DFT results

According to r2SCAN+rVV10, Sr4SnS5 (space group I4) has a bulk modulus of 52 GPa.
According to r²SCAN, Sr6Au(CN2)2N3 (space group P21212) has a bulk modulus of 63 GPa.